Calculated properties

At the r²SCAN level, Sb substituting for Te in trigonal Te (P3221) (1 in 27) shows a lattice parameter a of 4.596 Å, a c of 5.898 Å, a mean dopant-site bond length (CN = 2) of 2.902 Å and a lattice volume change on a per-atom basis of -1.287 %.

At the GGA-PBEsol level, AsP (#160) shows a lattice parameter a of 3.633 Å, a c of 9.641 Å, a ρ of 4.788 g cm⁻³, an avg. NN distance rNN of 2.429 Å and a minimum atomic pair distance r_min of 2.429 Å.

According to PBE+D3(BJ), substitutional C on the Ga site in In3GaSe3S (#156) (1 in every 4 substituted) has a lattice parameter a of 3.918 Å, a c of 16.18 Å, a mean dopant-site bond length (CN = 4) of 2.008 Å and a lattice volume change on a per-atom basis of -1.909 %.

At the GGA-PBE level, Ge3SSeTe (#8) ((11-20) biaxial strain, ε∥ = -1.5%) shows a lattice parameter a of 6.841 Å, a b of 4.032 Å and a c of 10.26 Å.

According to DFT-LDA, ScInAlN3 (P3m1) has a lattice parameter a of 3.099 Å and a c of 7.552 Å.

According to GGA-PBEsol, substitutional Pb on the Ga site (site 3 of 3) in Ga5AlAs3Sb3 (#146) (1 in every 10 substituted) has a lattice parameter a of 7.273 Å, a c of 20.82 Å, a mean dopant-site bond length (CN = 4) of 2.841 Å and a lattice volume change on a per-atom basis of 3.037 %.

According to r²SCAN, Hf2TiVO8 (#1) has a lattice parameter a of 3.866 Å, a b of 6.551 Å and a c of 6.724 Å.

According to r²SCAN, substitutional Ta on the Hf site (site 2 of 2) in Hf2GeSiO8 (#5) (1 in every 4 substituted) has a lattice parameter a of 6.766 Å, a b of 10.35 Å, a c of 4.784 Å, a mean dopant-site bond length (CN = 8) of 2.168 Å and a lattice volume change on a per-atom basis of -0.648 %.

According to GGA-PBEsol, substitutional Ti on the Nb site in Li2TaNbO6 (#146) (1 in every 4 substituted) has a lattice parameter a of 5.129 Å, a c of 13.77 Å, a mean dopant-site bond length (CN = 6) of 1.970 Å and a lattice volume change on a per-atom basis of -0.489 %.

At the GGA-PBEsol level, substitutional Ga on the Ge site in GeSi2C2Sn (#156) (1 in every 4 substituted) shows a lattice parameter a of 3.451 Å, a c of 8.859 Å, a mean dopant-site bond length (CN = 3) of 2.307 Å and a lattice volume change on a per-atom basis of -0.808 %.

According to GGA-PBEsol, substitutional Ni on the Co site (site 8 of 8) in Co4Cu3 (#156) (12.5% Ni doping) has a lattice parameter a of 2.471 Å, a c of 28.56 Å, a mean dopant-site bond length (CN = 12) of 2.473 Å and a lattice volume change on a per-atom basis of 0.048 %.

At the DFT-LDA level, Mg4CdCuO6 (P2/m) shows a lattice parameter a of 5.261 Å, a b of 2.962 Å, a c of 7.539 Å and a conventional-cell β of 94.69 degrees.

According to GGA-PBE, tetragonal BaTiO3 (#99) has a lattice parameter a of 3.996 Å and a c of 4.227 Å. Measurements on it find a = 3.99 Å.

According to GGA-PBEsol, Si substituting for Ga in InGaSe2 (P4/mmm) (12.5% Si) has a lattice parameter a of 3.988 Å, a c of 5.627 Å, a mean dopant-site bond length (CN = 6) of 2.748 Å and a lattice volume change on a per-atom basis of 0.180 %.

At the GGA-PBE level, ordered Ge0.75Si0.25O2 (#5) shows a lattice parameter a of 7.205 Å, a b of 7.196 Å, a c of 7.203 Å, a ρ of 3.326 g cm⁻³, an avg. NN distance rNN of 1.709 Å and a conventional-cell β of 90.10 degrees.

According to GGA-PBE, substitutional Pb on the Cu site in CuGaTe2 (#166) (1 in every 7 substituted) has a lattice parameter a of 4.103 Å, a c of 19.88 Å, a mean dopant-site bond length (CN = 6) of 3.073 Å and a lattice volume change on a per-atom basis of 4.339 %.

According to GGA-PBEsol, substitutional Ga on the Al site (next to 1 As and 3 Sb) in Al6As2PSb3 (#157) (1 in every 18 substituted) has a lattice parameter a of 7.187 Å, a c of 6.839 Å, a mean dopant-site bond length (CN = 4) of 2.558 Å and a lattice volume change on a per-atom basis of -0.144 %.

According to GGA-PBE, Sb3O7F (#65) has a lattice parameter a of 6.507 Å, a b of 10.98 Å, a c of 3.832 Å, a ρ of 6.018 g cm⁻³, an avg. NN distance rNN of 1.984 Å and an average distance between Sb and its 6 nearest neighbours of 2.029 Å.

According to GGA-PBEsol, Cu3TaSe3S (#160) has a lattice parameter a of 7.806 Å and a c of 9.811 Å.

At the GGA-PBE level, substitutional Ge on the Ru site in Ta3Nb3Ru2C4 (#164) (25% Ge doping) shows a lattice parameter a of 3.131 Å, a c of 18.59 Å, a mean dopant-site bond length (CN = 12) of 2.960 Å and a lattice volume change on a per-atom basis of 0.313 %.

According to r²SCAN, Ga substituting for Si (site 2 of 4) in Zr2TiPdSi4 (Pm) (25% Ga) (remark: doubtful) has a lattice parameter a of 5.076 Å and a c of 7.105 Å.

At the r2SCAN+D3(BJ) level, substitutional P on the Se site (site 4 of 4) in Hf2ZrSe4Te2 (#156) (1 in every 16 substituted) shows a lattice parameter a of 3.814 Å, a c of 18.91 Å, a mean dopant-site bond length (CN = 3) of 2.547 Å and a lattice volume change on a per-atom basis of -1.608 %.

At the GGA-PBEsol level, Zn substituting for Ge in TaGe2 (P6222) (5.56% Zn) shows a lattice parameter a of 4.928 Å, a c of 6.760 Å, a mean dopant-site bond length (CN = 10) of 2.760 Å and a lattice volume change on a per-atom basis of -0.297 %.

According to GGA-PBEsol, substitutional O on the F site (next to 3 Sn and 1 Sr) in SrSnF4 (#166) (1 in every 16 substituted) has a lattice parameter a of 4.061 Å, a c of 19.92 Å, a mean dopant-site bond length (CN = 4) of 2.351 Å and a lattice volume change on a per-atom basis of -1.456 %.